## In2Ga2SSe3 (space group P3m1)
r2SCAN results
conduction-band effective mass: 0.13 m_e

## Pt$_{2}$SnTiS$_{8}$ (space group C2/m, monoclinic)
GFN1-xTB (tight binding) results
remark: doubtful: it relaxed to a cell whose proportions differ from the given one's by over 8%
conduction-band effective mass: 0.92 m_e

## ordered Al$_{0.5}$Ga$_{0.5}$P (space group P$\bar{4}$m2, tetragonal)
LDA results
remark: doubtful
conduction-band effective mass: 0.47 m_e

## KHV2O6 (space group R3)
PBEsol results
remark: doubtful
conduction-band effective mass: 2.99 m_e

## Hg$_{3}$Mg$_{3}$BeTe$_{7}$ (space group R3m, rhombohedral)
PBEsol+D3(BJ) results
conduction-band effective mass: 0.07 m_e

## Cs$_{3}$SbAsBr$_{9}$ (space group P3m1, trigonal), cell parameters taken from Cs$_{3}$SbAsI$_{9}$
PBE+D3(BJ) results
conduction-band effective mass: 0.59 m_e

## InBN2 (space group P3m1)
PBE results
conduction-band effective mass: 0.17 m_e

## ordered SnGe$_{0.5}$Si$_{1.5}$N$_{4}$ (space group Pm, monoclinic), biaxial ε$_{∥}$ = -1%, (001) plane
PBEsol results
conduction-band effective mass: 0.33 m_e

## Be$_{2}$Li$_{2}$CSe (space group P4mm, tetragonal)
RPBE results
conduction-band effective mass: 0.73 m_e

## Mg2SiGeO6 (space group Cm), +1.12% shear strain between [010] and [100]
PBEsol results
conduction-band effective mass: 0.37 m_e

## Pb3CdSe4 (space group C2/m)
PBE results
remark: doubtful
conduction-band effective mass: 0.20 m_e

## PbBi2Te4, sheet
PBE results
conduction-band effective mass: 0.10 m_e